Calculated properties

r2SCAN+U predicts that Bi2NiCrO6 (bismuth nickel chromium oxide) in P21/c, #14 has a number of electrons in occupied 3d states per Cr atom of 4.0, a centre of gravity of the occupied Cr 3d states with respect to the Fermi energy of -2.84 eV, a number of electrons in occupied 2p states per O atom of 5.0 and a centre of gravity of the occupied O 2p states with respect to the Fermi energy of -3.49 eV.

DFT (r2SCAN) predicts that intermetallic Y3Pd12Cu in P4/mmm, #123 has a number of electrons in occupied 4d states per Y atom of 2.0, a centre of gravity of the occupied Y 4d states with respect to the Fermi energy of -2.88 eV, a number of electrons in occupied 4d states per Pd atom of 9.4, a centre of gravity of the occupied Pd 4d states with respect to the Fermi energy of -2.61 eV, a number of electrons in occupied 3d states per Cu atom of 9.8 and a centre of gravity of the occupied Cu 3d states with respect to the Fermi energy of -2.06 eV.

DFT (r2SCAN) predicts that HfZr2Fe4As4 in Pm has a number of electrons in occupied 4s states per As atom of 1.5, a centre of gravity of the occupied As 4s states with respect to the Fermi energy of -12.16 eV, a number of electrons in occupied 4p states per As atom of 3.8 and a centre of gravity of the occupied As 4p states with respect to the Fermi energy of -4.29 eV.

DFT (r2SCAN) gives La2P4O13 in C2221, #20 a number of electrons in occupied 2p states per O atom of 4.9 and an occupied O 2p band centre relative to the VBM of -2.51 eV.